DFT results

compound; symmetry; system; functional; remark; substitution energy E_sub [eV]
Pt2Ge; P31m; Ga replacing Pt (11-fold site), substitution level 1/18; HSE06; -; 0.48
MgAg2SiS4; I-42m; Bi replacing Si, substitution level 1/4; HSE06; doubtful: it includes the strain energy of another functional's geometry; 3.01
LaZnNiGe2; I-4m2; Au replacing Zn, substitution level 1/5; r2SCAN; -; 0.14
RhPt3; I4/mmm; Fe replacing Rh, substitution level 1/8; r²SCAN+rVV10; -; -1.28
Ag3Te; Pm-3m; Pb replacing Ag, substitution level 1/24; AM05; doubtful: it includes the strain energy of another functional's geometry; 0.59
HgZn2Te3; Cc; Cu replacing Zn (site 2 of 2), substitution level 1/12; MACE-MPA-0 (machine-learned potential); -; 0.67
AuSnAs; P3m1; Al substituting for Sn, 1 in 9; HSE06; doubtful: it includes the strain energy of another functional's geometry; -0.32
InGaAlAs3; P3m1; Se replacing As (next to 1 Al and 3 Ga), substitution level 1/12; r2SCAN; -; 0.42
Ga4Al2N5P; R3; As substituting for N (site 3 of 3), 1 in 10; LDA; doubtful: it includes the strain energy of another functional's geometry; 3.35
Cs4Re6Se13; C2/c; W substituting for Re (site 2 of 3), 1 in 12; r2SCAN; -; 0.24
cubic TaC; -; Fe replacing Ta, substitution level 1/16; PBEsol; doubtful; 3.46
HfTi9Ge6; P312; C substituting for Ge, 1 in 12; r2SCAN; -; 1.96
Sc3Rh2In3; P-62m; Ir replacing Rh, substitution level 1/6; PBEsol; -; 0.05
4Hb-TaS2; -; Zn replacing Ta (site 2 of 2), substitution level 1/12; HSE06+D3(BJ); -; 3.89
Sc6Ge2PS3; P-1; Cl substituting for S (site 2 of 2), 1 in 9; PBEsol; -; 1.02
TiWMo2Co12; P-6m2; Re replacing Mo, substitution level 1/6; MACE-MPA-0 (machine-learned potential); -; 0.06
ZrRuRhGa; F-43m; Ti replacing Zr, substitution level 1/8; r²SCAN+D3(BJ); doubtful: it includes the strain energy of another functional's geometry; -0.14
Mn3FeB4; Pm; Cu replacing Fe, substitution level 1/4; PBEsol; -; 1.53
LaTiAlGe2; I-4m2; W replacing Ti, substitution level 1/5; r²SCAN+D3(BJ)-ATM; doubtful: it includes the strain energy of another functional's geometry; 1.96
orthorhombic LaInO3; Pnma; Rh replacing In, substitution level 1/8; HSE06; -; 1.60
Ta3Al2C; P4132; Tl substituting for Al, 1 in 16; r²SCAN+rVV10; -; 1.93
YZr4N4; I4/m; P replacing N, substitution level 1/16; HSE06; -; 2.23
Pt5Al; C2/m; Cu substituting for Pt (site 2 of 3), 1 in 30; BEEF-vdW; doubtful: it includes the strain energy of another functional's geometry; -0.04
TiTa2; I4/mmm; Hf replacing Ta, substitution level 1/18; PET-OMat-S (machine-learned potential); -; 0.18
chalcopyrite ZnSiP2; I-42d; Cl replacing P, substitution level 1/16; SG4; -; 1.44
B2 PdCu; Pm-3m; Ru substituting for Cu, 1 in 16; PET-OMat-S (machine-learned potential); -; 1.41
TaMo3S6Se2; P-6m2; I substituting for Se, 1 in 8; rVV10; -; 0.19
Mg2Cd2S3Te; R3m; As substituting for Te, 1 in 4; SOGGA; -; 1.40
ordered In0.5Ga0.5Se0.25Te0.75; P3m1; Pb replacing In (site 1 of 2), substitution level 1/8; OFR2; doubtful: it includes the strain energy of another functional's geometry; 1.05
ordered GaP0.625As0.375; P3m1; Ge replacing Ga (site 2 of 8), substitution level 1/24; PBEsol; -; 1.42
L12 TiPd3; -; Pt replacing Ti, substitution level 1/8; PBEsol; -; 2.34
3R beta-CuCNS; -; Ru replacing Cu, substitution level 1/8; HSE06; doubtful: it includes the strain energy of another functional's geometry; 1.91